Simulation summary

| Crystal | Space group | System | Functional | Result |
|---|---|---|---|---|
| tetragonal HfZr<sub>2</sub>Pt<sub>4</sub>Sb<sub>4</sub> | I-42m, No. 121 | - | r2SCAN meta-GGA | enthalpy of formation -1.0 eV/atom |
| trigonal ordered GaTe<sub>0.375</sub>Se<sub>0.625</sub> | P3m1, No. 156 | under biaxial strain of +4.5% in the (0001) plane, other dimensions fixed | rev-vdW-DF2 | E<sub>strained</sub> − E<sub>unstrained</sub> 29.35 meV/atom; mean in-plane normal stress in the tension-positive convention 3.605 GPa |
| tetragonal AlS | I4/mmm, No. 139 | - | DFT-LDA | volume 17 Å3/atom |
| rhombohedral In<sub>4</sub>Al<sub>3</sub>N<sub>7</sub> | R3m, No. 160 | - | DFT (PBEsol) | volume 11 Å3/atom |